Simulation summary

compound; case; functional; remark; result
a bilayer of α-In2Se3-type Al2Se3 (fourfold side down) in AbBcA CaAbC stacking; sites lettered from the bottom, anions in capitals; HSE06-D3(BJ) on r²SCAN+rVV10 geometries; not checked against measurements; electrostatic potential jump from the vacuum below to the vacuum above -3907.8 mV
bare Ru(0001); band of the Zn-C stretch of CH2 bonded to C and Zn (one mode per cell) at the reacting site before the step ZnEt* → Zn* + Et* (earlier: ZnEt2 dissociates at its bond to Et), 1.0 nm² cell; r²SCAN+rVV10; such values missed their lab check in r2SCAN+rVV10; "ω_harm 516 cm⁻¹; harmonic wavenumber ν̃ of the deuterated analogue (D instead of H) 472 cm⁻¹"
a-In–Ga–Zn–O with cation ratio In:Ga:Zn = 1:3:2; O atom (bonded to 2 Ga and 1 Zn at 1.83 to 1.92 Å) (the lower in coupling of 2 such), quenched sample no. 8, free of defects; r²SCAN with semicore states; "such values missed their lab check; a learned potential made the glass"; ¹⁷O quadrupole coupling constant (C_Q) 5.48 MHz
reactant-side complex (gas-phase insertion, RhCl3 + SiHCl → Rh(SiHCl2)Cl2); multiplicity = 1; ωB97M-V//ωB97X-D3(BJ); "not checked against measurements; a ground state's spin is unsure"; H(298 K) − ΣH(free reactants, 298 K) -113.4 kJ/mol
amorphous Al2O3 with 7.2 OH groups/nm²; C atom (bonded to 2 H and 2 C) of intact adsorbed (3-aminopropyl)triethoxysilane, at a coverage of 0.45/nm²; r²SCAN ΔSCF on r²SCAN+rVV10 geometries; "not checked against measurements; one small patch, and a learned potential made the glass; the surface is metastable, as it has a lower form"; "core-level C 1s binding-energy shift (relative to C bonded to 2 H and 2 C in gaseous APTES) 0.08 eV; initial-state part of the C 1s shift (relative to C bonded to 2 H and 2 C in gaseous APTES) 0.87 eV; final-state (screening) part of the C 1s shift (relative to C bonded to 2 H and 2 C in gaseous APTES) -0.79 eV"
hafnon (HfSiO4); (F_O–Y_Hf) defect complex, charge +1, spin 1/2, about Cs symmetry, nucleus: O with 1 Si at 1.60 Å and 2 Hf at 2.14 to 2.30 Å, 2.66 Å from the atom with the most spin, mean of 2 alike; PBEsol on HSE06 geometries; the sign means little, as η is near 1; ¹⁷O nuclear quadrupole coupling e²Qq/h -2.00 MHz
clean Si(100)-p(2×2) asymmetric-dimer surface after addition of 13.5 F/nm²; one impact of a neutral 50 eV Ar atom, 30° from the surface normal, b = 1.53 Å from F (1.0 Å above the top) and b = 1.74 Å from F (0.9 Å above the top), T_slab = 0 K, depth below the uppermost host atom, negative above; r²SCAN molecular dynamics; one trajectory, not a mean; "kinetic energy (KE) of the substrate atoms at a simulation time of 27 fs 3.91 eV; kinetic energy (KE) of the substrate atoms at a simulation time of 32.3 fs 12.56 eV; kinetic energy (KE) of the substrate atoms at a simulation time of 36.2 fs 20.75 eV; kinetic energy (KE) of the substrate atoms at a simulation time of 74.3 fs 27.46 eV; kinetic energy (KE) of the substrate atoms at a simulation time of 226.9 fs 14.55 eV; kinetic energy (KE) of the substrate atoms at a simulation time of 319.3 fs 14.10 eV"
c-BAs; point defect Br_i, at the global minimum of its migration energy profile; DFT-PBEsol; not checked against measurements; "relaxation volume at charge +1, Fermi level at the top of the valence band 28.0 Å³; relaxation volume at charge +1, Fermi level at the bottom of the conduction band 26.9 Å³"